Computed values

We ran r2SCAN and HSE06 on Cu2VO3(AsO4) in Cm and found that its electronic part of the relative permittivity (εel) is 3.83, its ionic dielectric constant is 8.06, its refraction index is 1.96, its Δn is 0.185, its normal-incidence reflectivity from ε∞ is 0.105 and its electronic contribution to the polarizability is 16.1 Å³ per formula unit.

When KNaV2O6 in C2/c (for T = 300 K) is calculated with r2SCAN meta-GGA, the phonon thermal conductivity (κph) is 1.9 W/mK, the lattice thermal conductivity without isotope scattering is 1.9 W/mK, the phonon thermal conductivity κph in grains of size 100 nm is 1.7 W/mK, the lattice component of thermal diffusivity is 0.88 mm²/s, the volumetric heat capacity at constant volume is 2.12 MJ/(m³ K) and the anharmonic linewidth/frequency (heat-capacity-weighted, %) is 4.3.

When holes in the valence band of ordered SnSe0.2S0.8 in C2/m is calculated with HSE06+SOC, the Seebeck coefficient at 900 K and a carrier concentration of 1e+18 cm⁻³ is -11 uV/K, the Seebeck coefficient at 900 K and a carrier concentration of 1e+19 cm⁻³ is 15 uV/K, the Seebeck coefficient at 900 K and a carrier concentration of 1e+20 cm⁻³ is 131 uV/K and the Seebeck coefficient at 900 K and a carrier concentration of 1e+21 cm⁻³ is 74 uV/K.

We ran r2SCAN meta-GGA on γ-sodium aluminate and found that its static relative permittivity is 6.0.

We ran r2SCAN meta-GGA on Sc2TiO5 in Cmc21 and found that its spontaneous polarization is 46.3 μC/cm², its upper bound on the polarization switching barrier is 87.5 meV per atom, its potential-well depth of the polar phase (upper limit) is 7.5 meV per atom, its upper limit on the intrinsic ferroelectric switching field Esw is 124 MV/cm and its energy of the nonpolar reference structure relative to the polar phase is 7.5 meV per atom.

When NaLiTe in Pnma is calculated with r2SCAN+rVV10, the one-dimensional r.m.s. amplitude of vibration of sodium atoms at 0 K is 0.076 angstrom, the one-dimensional r.m.s. amplitude of vibration of lithium atoms at 0 K is 0.095 angstrom and the one-dimensional r.m.s. amplitude of vibration of tellurium atoms at 0 K is 0.043 angstrom.

We ran r2SCAN+SOC on electron transport in Cs2Hg3S4 in Ibam and found that its peak τ-scaled power factor σS²/τ at 300 K is 2.3 ×10¹⁰ W/(m K² s), its peak τ-scaled power factor σS²/τ at 600 K is 6.1 ×10¹⁰ W/(m K² s) and its peak τ-scaled power factor σS²/τ at 900 K is 10 ×10¹⁰ W/(m K² s).

We ran r2SCAN meta-GGA on MgBeSe2 in Cm and found that its peak electromechanical coupling k² of the shear thickness mode is 0.8 %, its largest effective transverse piezoelectric coefficient of a clamped film is 0.18 C m⁻² and its maximum energy harvesting figure of merit is 0.45 GPa.